Simulation summary

According to HSE06@PBE, willemite-II Si3N4 in I-43d (+0.5% biaxial strain in the (111) plane) has a calculated smallest direct gap of 5.684 eV. Measurements on unstrained Si3N4 (γ, spinel, Fd-3m) find a band gap of 5.05 eV.
At the HSEsol level, TiSiC2 in #160 (+2% biaxial strain in the (0001) plane) shows a calculated smallest direct gap of 2.272 eV.
At the LDA level, a sheet of SnBiSbSe4 shows a calculated smallest direct gap of 0.836 eV.
According to PET-OMat-S+D3(BJ) (machine-learned potential), NaMg4LaBi4 in P2/m has a volume per atom of 30 Å³ per atom.